First-principles data

IrRh2P3I5Cl [Cm] by HISS (remark: doubtful: it includes the strain energy of another functional's geometry) => mixing energy relative to Rh3P3I5Cl and Ir3P3I5Cl in the P31m structure -2.112 meV/atom